Calculated properties

[ωB97M-V with measured sublimation enthalpies and rev-vdW-DF2's formation energy of the solid] reaction 7 Al(CH3CH(CH2)CH3)3(g) + TiBr4(g) → Al3Ti(s) + 4 Al(CH3CH(CH2)CH3)2Br(g) + 13 CH3C(CH2)CH3(g) + 13/2 H2(g) (remark: this method missed its lab check): ΔHr at 298 K = 6.17 eV